Computed values

crystal, space group, system, method, remark, result, measured
YHBrI, "P6_3mc, no. 186", P = 1 GPa, HSE06+D3, -, calculated band gap 4.02 eV, -
SnZr4C2Se, "P-6m2, no. 187", -, r2SCAN, -, volume 17.3 Å³/atom, -
berndtite (tin disulfide), "P-3m1, no. 164", shear strain of +1.5% between the [11-20] and [1-100] directions, HSE06+D3(BJ), -, calculated band gap 2.26 eV, SnS2 (P-3m1): band gap 2.1 eV (n-type)
Pd3Mg2Ca, "P4/mmm, no. 123", -, LDA, doubtful, density of states within about 0.2 eV of the Fermi level 0.374 states/eV per atom, -
Sn2SrCs2SeS3, "Cm, no. 8", -, PBEsol, -, transverse speed of sound in a polycrystal 1.404 km/s; elastic Debye temperature 148.0 K, -
TiGeSi, C2/c, -, optB88-vdW, -, density of states within about 0.2 eV of the Fermi level 0.378 states/eV per atom, -
BaGa2, I41/amd, -, r2SCAN, -, density 5.356 g/cm³; mean distance to the nearest neighbour 2.943 Å; lattice constant a 4.649 Å; lattice constant c 15.88 Å; mean distance from the Ga site to its 3 nearest neighbours 2.666 Å, -
BeMg3SeTeS2, Cm, -1.6% uniaxial strain along [010], PBEsol, without LO-TO splitting, highest zone-center phonon 499 cm-1, -
Al6CuRu, "Fm-3m, no. 225", -, PBEsol, -, longitudinal speed of sound in a polycrystal 5.918 km/s; transverse speed of sound in a polycrystal 2.455 km/s; elastic Debye temperature 340.8 K, -
Ag2CaSiSe2S2, "C2, no. 5", -, r2SCAN, -, volume 22.9 Å³/atom, -
Pd3NbMg2, "P4/mmm, no. 123", -, r²SCAN+D3(BJ)+SOC, -, calculated band gap 0.00 eV, -
MgCd2SeTe2, "C2, no. 5", -, LAK, -, calculated band gap 1.18 eV, -
ordered In0.75Ga0.25Se0.75S0.25, "Cm, no. 8", +1% [001] uniaxial strain, rVV10, -, "energy relative to the unstrained cell 0.490 meV/atom; uniaxial stress, positive in tension 0.551 GPa", -
TiCrCN, "R3m, no. 160", P = 7.5 GPa, WC, -, magnetic moment 0.44 μB/atom, -
Co6Ti2ZrGe3, "Immm, no. 71", -, PET-OMat-S (machine-learned potential), -, bulk modulus 171 GPa, -
hafnon (hafnium silicate), -, +1% [001] uniaxial strain, HSE06, -, "calculated smallest direct gap 7.632 eV; energy relative to the unstrained cell 1.348 meV/atom; uniaxial stress, positive in tension 3.972 GPa", -
BaCsF3, "R3c, no. 161", with the lattice vectors of FrBaF3, PBE0+SOC, without LO-TO splitting, highest zone-center phonon 360 cm-1, -
RbK2TlI4, P2/m, -, HSE06, -, volume 46.9 Å³/atom, -
Al3Cr8C, "P422, no. 89", -, PBEsol, -, volume 11.6 Å³/atom, -
NbTa2Ge2Si4, C222, -, PBEsol, -, formation energy -0.52 eV/atom, -
ordered Al0.5In1.5SSe2, "P1, no. 1", -, PBEsol, -, calculated band gap 1.05 eV, -
CdZnPbBeS4, "I-4, no. 82", -, PBEsol, -, hole mass (harmonic mean over directions) 0.511 m_e; highest zone-centre vibration of the computed cell 512.1 cm⁻¹, -
Sc4Au6CuAg, I4mm, -, LAK, -, density of states within about 0.4 eV of the Fermi level 0.329 states/eV per atom, -
BN, P-6m2, -, PBEsol on HSE06 bands + spin-orbit coupling, -, electron mobility at 300 K (mean over directions) 34.54 cm²/(V s); electron mobility at 300 K (in the basal plane) 49.65 cm²/(V s); electron mobility at 300 K (along c) 4.337 cm²/(V s); hole mobility at 300 K (mean over directions) 95.15 cm²/(V s); hole mobility at 300 K (in the basal plane) 138.1 cm²/(V s); hole mobility at 300 K (along c) 9.318 cm²/(V s), "BN (cubic, F-43m): electron mobility 200 cm²/(V s) (300 K), hole mobility 500 cm²/(V s) (5e+18 carriers per cm³, Hall mobility, p-type), hole mobility 500 cm²/(V s) (300 K, p-type, acceptor concentration 5e18 cm-3), hole mobility 500 cm²/(V s) (300 K); BN (zincblende, F-43m): electron mobility 200 cm²/(V s) (n-type, highest achieved, donor density 6e16 cm-3)"
NiAs-type PtSn, P63/mmc, -, r2SCAN, -, lowest optical phonon at the zone centre (negative if imaginary) 74.26 cm⁻¹, -
ZnAg2SiTe4, "I-42m, no. 121", -, r2SCAN, -, volume 30.0 Å³/atom, -
Pb2HgZnTe4, Pmm2, -, N12, -, volume 38.9 Å³/atom, -
RhCsSe2, "P-3m1, no. 164", -, PET-OMat-S (machine-learned potential), -, elastic constant C44 22.22 GPa; Poisson's ratio (Hill average) 0.277; longitudinal speed of sound in a polycrystal 3.703 km/s; transverse speed of sound in a polycrystal 2.058 km/s; elastic Debye temperature 229.3 K, -
ordered Hf0.5Ti0.5Au, "P4mm, no. 99", biaxially strained by -1.5% in the (001) plane, r2SCAN, -, "density of states within about 0.2 eV of the Fermi level 0.484 states/eV per atom; mean Fermi velocity 4.672 10⁵ m/s; energy relative to the unstrained cell 4.901 meV/atom; mean in-plane stress, positive in tension -2.886 GPa", -
L12 FeNi3, -, biaxially strained by +1.2% in the (001) plane, PBEsol, without LO-TO splitting, highest zone-center phonon 286 cm-1, -
RhKS2, "R-3m, no. 166", -, PET-OMat-S (machine-learned potential), without LO-TO splitting, highest zone-center phonon 309 cm-1, -
Co3Si, "Fm-3m, no. 225", -, HISS, -, lowest optical phonon at the zone centre (negative if imaginary) 217.3 cm⁻¹, -